Q: What does HSE06 give for the (100) surface of HgZn3Se4 (space group Pmn21) (ending in Se over 2 Zn, from the bulk band edges)?
A: The electron affinity χ is 4.40 eV.

Q: What does HSE06 give for the (100) facet of cubic magnesium manganese oxide (Mg6MnO8) (space group Fm-3m) (top layer O, then Mg4O2, from the bulk band edges)?
A: The electron affinity χ is 2.15 eV.

Q: What does r2SCAN+rVV10 give for the (100) facet of orthorhombic barium yttrium indium telluride (Ba2YInTe5) (space group Cmc21) (top layer Ba2YInTe5, then Ba2YInTe5, from the bulk band edges)?
A: The electron affinity χ is 3.76 eV.

Task: estimate the r2SCAN result for the (10-11) facet of hexagonal AgLa3S7Si (space group P63) (top layer S (out of LaS), then half a plane of S, La and SiS, from the bulk band edges).
Answer: electron affinity χ 4.23 eV

Task: estimate the HSE06 result for the (111) facet of cubic sodium telluride (Na2Te) (space group Fm-3m) (top layer Na, then Te, from the bulk band edges).
Answer: electron affinity χ 1.60 eV

Task: estimate the HSE06 result for the (001) surface of Ag2GaAlTe4 (space group I-4) (ending in half a plane of AgGa over 2 Te, from the bulk band edges).
Answer: electron affinity χ 3.77 eV

Task: estimate the r2SCAN+rVV10 result for the (110) facet of orthorhombic lanthanum indium telluride (La3InTe6) (space group Cmc21) (top layer Te, then LaTe, from the bulk band edges).
Answer: electron affinity χ 3.97 eV

Q: What does HSE06 give for the (110) facet of cubic AsCa3N (space group Pm-3m) (top layer half a plane of Ca, then CaAsN, from the bulk band edges) (remark: The ionisation energy lies outside the usual range, so it may be wrong)?
A: The electron affinity χ is 0.41 eV.

Task: estimate the HSE06 result for the (111) facet of monoclinic lutetium copper oxide (LuCu2O4) (space group C2/c) (top layer O, then Cu, from the bulk band edges).
Answer: electron affinity χ 5.09 eV

Q: What does HSE06 give for the (101) facet of tetragonal AlCsH8N4 (space group P4/n) (top layer H (out of 3 H), then 2 H (out of NH2), N, N (out of NH2), 2 H (out of 3 H) and H, from the bulk band edges)?
A: The electron affinity χ is 0.27 eV.

Task: estimate the HSE06 result for the (11-20) facet of rhombohedral ordered LiTa0.25Nb0.75O3 (space group R3) (top layer half a plane of O, then half a plane of O and 2 O, from the bulk band edges).
Answer: electron affinity χ 4.19 eV

Q: What does r2SCAN give for the (10-10) facet of hexagonal lanthanum cobalt indium sulfide (La3CoInS7) (space group P63) (top layer half a plane of Co, then S, from the bulk band edges)?
A: The electron affinity χ is 4.73 eV.